DFT results

Crystal	Symmetry	System	Theory	Remark	Result
Al4InAs4Sb	I-4m2, tetragonal	-	PET-MAD-S 1.6 (machine-learned potential)	-	lowest optical phonon at the zone centre (negative if imaginary) 54.74 cm⁻¹
PtMo3Nb4	Pmmm, orthorhombic	+4.5% biaxial strain in the (001) plane	DFT (r2SCAN)	-	density of states within about 0.2 eV of the Fermi level 0.667 states/eV per atom; energy relative to the unstrained cell 59.64 meV/atom; mean in-plane stress, positive in tension 11.85 GPa
Li2HgTe2	I4/mmm	-	DFT (LDA)	-	energy of formation -0.47 eV/atom
ordered MoS1.75Te0.25	R3m, rhombohedral	-	DFT (PBEsol)	-	lowest optical phonon at the zone centre (negative if imaginary) 85.99 cm⁻¹
RuHfZr	I4mm, tetragonal	-	AM05	doubtful: it includes the strain energy of another functional's geometry	energy of formation -0.41 eV/atom
CSbO3	R-3m, rhombohedral	on the lattice of CBiO3	rVV10	-	calculated smallest direct gap 1.462 eV
POFCl2	P2_1/c, monoclinic	at 8 GPa	rVV10	-	lowest optical phonon at the zone centre (negative if imaginary) 76.94 cm⁻¹
Sn2Ag	Fm-3m, cubic	+1.6% biaxial strain in the (111) plane, other dimensions held	hybrid DFT (HSE06)	-	energy relative to the unstrained cell 4.799 meV/atom; mean in-plane stress, positive in tension 1.824 GPa
Mo2VWS8	P-6m2, hexagonal	-	rVV10	-	density of states within about 0.4 eV of the Fermi level 0.146 states/eV per atom; spin polarisation near the Fermi level -33.13 %; shear modulus (Hill average) 34.18 GPa; Young's modulus (Hill average) 85.37 GPa; elastic constant C11 202.7 GPa; elastic constant C12 54.40 GPa
Cu3S2	R32, rhombohedral	on the lattice of Pd3S2	HSE03	doubtful: the average over energy may be far from the value at the Fermi level itself, and can even change the other way	density of states within about 0.2 eV of the Fermi level 0.875 states/eV per atom
ordered W0.5Mo0.5Pt2	P4/mmm, tetragonal	+0.8% uniaxial strain along [001]	TPSS	-	density of states within about 0.2 eV of the Fermi level 0.692 states/eV per atom; energy relative to the unstrained cell 0.950 meV/atom; uniaxial stress, positive in tension 2.449 GPa
In4PAsSb2	R3m, rhombohedral	-	MACE-MPA-0+D3(BJ) (machine-learned potential)	-	lowest optical phonon at the zone centre (negative if imaginary) 27.20 cm⁻¹
BaGeAs2O8	C2/m, monoclinic	+1% biaxial strain in the (001) plane	hybrid DFT (HSE06)	-	lattice constant a 8.265 Å; lattice constant b 5.369 Å; lattice constant c 7.798 Å; density 4.693 g/cm³; strain normal to the (001) plane -0.501 %
NaBeP	P-6m2	-	TASK	doubtful	mean electron mass 0.70 m_e
TiCaLi2O4	I-42m, tetragonal	-	DFT (r2SCAN)	-	energy of formation -2.94 eV/atom
CdI2-type MgCl2	-	-	r2SCAN+D3(BJ)	-	lowest optical phonon at the zone centre (negative if imaginary) 164.6 cm⁻¹; mean lattice thermal conductivity at 300 K 7.809 W/(m K); lattice thermal conductivity across the c axis at 300 K 10.88 W/(m K); mean lattice thermal conductivity at 300 K with a single isotope of each element 8.003 W/(m K)